Simulation summary

With r²SCAN, we obtain for K2Pb2O3 (I213, no. 199) a ΔHf of -1.42 eV/atom.
Calculations on Mg6AuGa2 (P-62c, no. 190) with r²SCAN yield a ΔHf of -0.28 eV/atom.
With r²SCAN+rVV10, we obtain for CsGeBr2Cl (Cmcm, no. 63) a ΔHf of -1.28 eV/atom.
Calculations on NaAl6Ge (Cmcm, no. 63) with r²SCAN+rVV10 yield a ΔHf of -0.06 eV/atom.
Calculations on LaRh3C (Pm-3m, no. 221) with r²SCAN yield a ΔHf of -0.40 eV/atom.
With r²SCAN, we obtain for RbCd2 (Fd-3m, no. 227) a ΔHf of -0.03 eV/atom.
With r²SCAN, we obtain for YTiNbO6 (P21/m, no. 11) a ΔHf of -3.40 eV/atom.
With r²SCAN+rVV10, we obtain for SrI2 (Pbcn) a ΔHf of -1.91 eV/atom. Experimentally, SrI2 (Pbca) has a formation enthalpy of -563.1 kJ/mol (298 K).